[LAK on r2SCAN geometries] amorphous InGaZnO4 (cooled at 270 K/ps), Zn atom (neighbours O at 1.90, 2.01 and 2.04 Å; H at 1.63 Å; nearest metal Zn at 2.68 Å; 1.63 Å from the defect) at an O vacancy holding one H (charge 0; as H on metal; the missing O was bonded to 1 In, 1 Ga and 2 Zn; nearest metals Zn at 1.7 Å, In at 2.1 Å, Ga at 2.3 Å, Zn at 2.4 Å and In at 3.4 Å) (remark: not checked against measurements; a learned potential made the glass; it may ionize in a larger cell; the isotropic part lacks core polarization; this form is never the stable one in HSE06): isotropic ⁶⁷Zn hyperfine coupling = 92.0 MHz, principal ⁶⁷Zn hyperfine value (smallest in size) = 87.0 MHz, principal ⁶⁷Zn hyperfine value (middle in size) = 88.0 MHz, principal ⁶⁷Zn hyperfine value (largest in size) = 100 MHz